Computed values

bare molybdenum (110) substrate, band of the bend of CH bonded to two C and three Mo (mixed with the bend of CH bonded to two C and two Mo; bend of CH bonded to two C, Mo and Pt; the highest in wavenumber of 4 such; 4 modes per cell) at the reacting site after the step Pt(MeCp)Me3 → Pt(MeCp)Me2* + Me*, A_cell = 1.1 nm²; r²SCAN+rVV10 (remark: such values missed their lab check in r2SCAN+rVV10; other bonds also changed, which the equation doesn't show; the product may have lower forms); harmonic wavenumber (intensity-weighted mean) 1170 cm-1; harmonic wavenumber with D in place of H 1008 cm-1
α-cristobalite SiO2(101) with a single-silanol density of 4.9 nm⁻², band of the C-C stretch of CH2 bonded to C and O (mixed with the rock of CH2 bonded to C and O; one mode per cell) at the reacting site after the step O-HfCl3* + glycol → O-HfCl2(OCH2CH2OH)* + HCl (earlier: HfCl4 binds at O-H and loses Cl as HCl), A_cell = 1.6 nm²; rev-vdW-DF2 (remark: such values missed their lab check in r2SCAN+rVV10; the product may have lower forms); harmonic wavenumber 891 cm-1